Simulation summary

1. ordered Na0.625Li0.375 (Im-3m): mBEEF density of states within about 0.4 eV of the Fermi level 0.425 states/eV per atom
2. V3Cr3Pd2 (R32): r²SCAN (remark: doubtful) density of states within about 0.4 eV of the Fermi level 0.830 states/eV per atom, spin polarisation near the Fermi level -9.10 %, shear modulus (Hill average) 84.85 GPa, Young's modulus (Hill average) 210.0 GPa, highest zone-centre vibration of the computed cell 271.3 cm⁻¹, largest spin moment on one atom 2.569 μB